Crystal  Symmetry  System  Theory  Remark  Result
Ti$_{3}$ZnN  P6$_{3}$/mmc  -  hybrid DFT (HSE06)  -  density of states within about 0.2 eV of the Fermi level 0.259 states/eV per atom
ZnPtAl$_{5}$  P4/mmm  in the MgPtAl$_{5}$ lattice  DFT (r2SCAN)  -  density of states within about 0.2 eV of the Fermi level 0.352 states/eV per atom
Al$_{3}$AsSb$_{2}$  P3m1  at a pressure of 0.5 GPa  DFT-PBEsol  without LO-TO splitting  highest zone-center phonon 357 cm-1
Hf$_{5}$Mg  P4/mmm  -  DFT (r2SCAN)  -  lowest optical phonon at the zone centre (negative if imaginary) 49.23 cm⁻¹